compound & symmetry & theory & net magnetic moment μ [μB per atom] \\
\hline
ScB3C & Cmmm, orthorhombic & r2SCAN meta-GGA & 0.00 \\
La2Hg2O2Te3 & I-4m2, tetragonal & r2SCAN meta-GGA & 0.00 \\